[r²SCAN] Hf4Y16N21 [P-4, #81], NM calculation: volume per atom = 14.1 Å³ per atom
[QSGW] LiBiS2 [R-3m]: minimum direct band gap (QSGW) = 2.34 eV
[PBEsol] (11-20)-oriented Ga2Ni2Ge surface [P-3m1, #164], NM calculation: specific surface energy = 1.11 J m-2
[r²SCAN] Sn2Cd3Cs [C2/m, #12]: ΔEf = -0.14 eV per atom
[r²SCAN] AgMg2InTe4 [I-42m], neutral Mg vacancy: vacancy-induced change in total magnetic moment = 0.00 Bohr magnetons
[r²SCAN] Cu2BeSnSe4 [I-4]: ΔEf = -0.49 eV per atom
[HSE06+D3] InSbS3 [Pnma]: total magnetic moment per atom = 0.00 μB/atom
[r²SCAN] (103)-oriented PdThSi surface [I4_1md, #109]: specific surface energy = 1.54 J m-2